[ωB97M-V//ωB97X-D3(BJ)] gaseous GaF3(SMe2), name: (dimethyl sulfide)trifluorogallium: S(3p) character of the attached electron's orbital after anion fragmentation = 88 %, H(1s) character of the attached electron's orbital after anion fragmentation = 5 %, root-mean-square radius of the orbital occupied by the excess electron in the dissociated anion = 1.5 Å